low-density amorphous InGaZnO4 (5.53 g/cm³), Zn atom (bonded to 4 O at 1.95 to 2.01 Å), undefected host, quenched structure no. 6 / DFT-r2SCAN (remark: such values missed their lab check; a learned potential made the glass) / quadrupole coupling C_Q of ⁶⁷Zn 14.4 MHz / field-gradient asymmetry η 0.08